Calculated properties

[r²SCAN] V_O in a-In-Ga-Zn-O (In:Ga:Zn = 1:1:4), 156-atom sample no. 2, Fermi level at the conduction band minimum, against ½O2 (remark: a learned potential made the glass; not checked against measurements; corrected for the glass's own relaxation): lowest formation energy plus long-range migration barrier (charge +2) = 3.20 eV
[optB88-vdW//r2SCAN+rVV10] amorphous SiO2 with 4.1 OH/nm², reaction O-H* + HfCp2Cl2 → O-Hf(C5H5)Cl2* + CpH (HfCp2Cl2 = dichlorobis(cyclopentadienyl)hafnium), 1.45 nm² cell (remark: r2SCAN+rVV10 missed its lab check on barriers; a higher saddle may lie on the way; one patch of a glass that a learned potential made; the slab has a lower form): transition-state energy (relative to the separated reactants) = -0.09 eV